First-principles data

[r2SCAN] HfSiSe (P4/nmm): superconducting critical temperature Tc at μ* = 0.10 = 0.00 K, superconducting critical temperature Tc at μ* = 0.16 = 0.00 K
[r2SCAN] Zr4C3N (Pm-3m): superconducting critical temperature Tc at μ* = 0.10 = 1.1 K, superconducting critical temperature Tc at μ* = 0.16 = 0.10 K
[r2SCAN] Rh2B (Pnma): superconducting critical temperature Tc at μ* = 0.10 = 2.9 K, superconducting critical temperature Tc at μ* = 0.16 = 1.1 K
[r2SCAN] Pt2Te3 (R-3m): superconducting critical temperature Tc at μ* = 0.10 = 0.00 K, superconducting critical temperature Tc at μ* = 0.16 = 0.00 K
[r2SCAN] RhGe4 (P3121): superconducting critical temperature Tc at μ* = 0.10 = 3.3 K, superconducting critical temperature Tc at μ* = 0.16 = 1.4 K
[r2SCAN] Sc4As3S (Cmmm): superconducting critical temperature Tc at μ* = 0.10 = 0.00 K, superconducting critical temperature Tc at μ* = 0.16 = 0.00 K
[PBEsol+SOC] Ta2V3Si (P63/mmc): superconducting critical temperature Tc at μ* = 0.10 = 9.8 K, superconducting critical temperature Tc at μ* = 0.16 = 5.6 K
[r2SCAN] ordered Zr0.25Ti0.75N (Pm-3m): superconducting critical temperature Tc at μ* = 0.10 = 18 K, superconducting critical temperature Tc at μ* = 0.16 = 12 K
[r2SCAN] HfPdGa (P-62c): superconducting critical temperature Tc at μ* = 0.10 = 1.7 K, superconducting critical temperature Tc at μ* = 0.16 = 0.65 K
[r2SCAN] B1 ScSb: superconducting critical temperature Tc at μ* = 0.10 = 0.00 K, superconducting critical temperature Tc at μ* = 0.16 = 0.00 K
[r2SCAN] Cu7Ag (P4/mmm): superconducting critical temperature Tc at μ* = 0.10 = 0.00 K, superconducting critical temperature Tc at μ* = 0.16 = 0.00 K
[PBEsol+SOC] Y2Pt2In (P4/mbm): superconducting critical temperature Tc at μ* = 0.10 = 2.6 K, superconducting critical temperature Tc at μ* = 0.16 = 1.2 K
[r2SCAN] ZnAl (R-3m): superconducting critical temperature Tc at μ* = 0.10 = 1.0 K, superconducting critical temperature Tc at μ* = 0.16 = 0.19 K
[r2SCAN] La2Rh2Au (Cmmm): superconducting critical temperature Tc at μ* = 0.10 = 2.2 K, superconducting critical temperature Tc at μ* = 0.16 = 1.1 K
[r2SCAN] B2 RuAl: superconducting critical temperature Tc at μ* = 0.10 = 0.65 K, superconducting critical temperature Tc at μ* = 0.16 = 0.00 K
[r2SCAN] Y2Rh2CuSi3 (Amm2): superconducting critical temperature Tc at μ* = 0.10 = 0.15 K, superconducting critical temperature Tc at μ* = 0.16 = 0.00 K
[r2SCAN] Zr5Al3C (P63/mcm): superconducting critical temperature Tc at μ* = 0.10 = 7.7 K, superconducting critical temperature Tc at μ* = 0.16 = 5.4 K
[r2SCAN] Pd4Au3In (I4/mmm): superconducting critical temperature Tc at μ* = 0.10 = 0.00 K, superconducting critical temperature Tc at μ* = 0.16 = 0.00 K
[PBEsol+SOC] Sc2AsTe (R-3m): superconducting critical temperature Tc at μ* = 0.10 = 0.00 K, superconducting critical temperature Tc at μ* = 0.16 = 0.00 K
[PBEsol+SOC] AlB2-type TaB2: superconducting critical temperature Tc at μ* = 0.10 = 14 K, superconducting critical temperature Tc at μ* = 0.16 = 9.0 K
[r2SCAN] Y2AgS (Cmcm): superconducting critical temperature Tc at μ* = 0.10 = 0.42 K, superconducting critical temperature Tc at μ* = 0.16 = 0.00 K
[r2SCAN] TaW7 (Im-3m): superconducting critical temperature Tc at μ* = 0.10 = 0.00 K, superconducting critical temperature Tc at μ* = 0.16 = 0.00 K
[PBEsol+SOC] Y3Ir2AuIn3 (P-62m): superconducting critical temperature Tc at μ* = 0.10 = 1.7 K, superconducting critical temperature Tc at μ* = 0.16 = 0.53 K
[r2SCAN] Ti3SiC (Cmcm): superconducting critical temperature Tc at μ* = 0.10 = 1.2 K, superconducting critical temperature Tc at μ* = 0.16 = 0.14 K
[r2SCAN] Zr3GaC (Cmcm): superconducting critical temperature Tc at μ* = 0.10 = 1.4 K, superconducting critical temperature Tc at μ* = 0.16 = 0.29 K
[PBEsol+SOC] Hf3In (Pm-3m): superconducting critical temperature Tc at μ* = 0.10 = 0.23 K, superconducting critical temperature Tc at μ* = 0.16 = 0.00 K
[PBEsol+SOC] ordered Hf0.25Ti0.75N (Pm-3m): superconducting critical temperature Tc at μ* = 0.10 = 14 K, superconducting critical temperature Tc at μ* = 0.16 = 7.7 K
[r2SCAN] Nb5Ge3 (I4/mcm): superconducting critical temperature Tc at μ* = 0.10 = 1.3 K, superconducting critical temperature Tc at μ* = 0.16 = 0.22 K
[r2SCAN] BaPd (Cmcm): superconducting critical temperature Tc at μ* = 0.10 = 0.00 K, superconducting critical temperature Tc at μ* = 0.16 = 0.00 K
[r2SCAN] L12 TaRh3 (Pm-3m): superconducting critical temperature Tc at μ* = 0.10 = 0.00 K, superconducting critical temperature Tc at μ* = 0.16 = 0.00 K
[PBEsol+SOC] Sr2Pt2Cu (Immm): superconducting critical temperature Tc at μ* = 0.10 = 0.00 K, superconducting critical temperature Tc at μ* = 0.16 = 0.00 K
[r2SCAN] Mg4IrCu (I422): superconducting critical temperature Tc at μ* = 0.10 = 0.00 K, superconducting critical temperature Tc at μ* = 0.16 = 0.00 K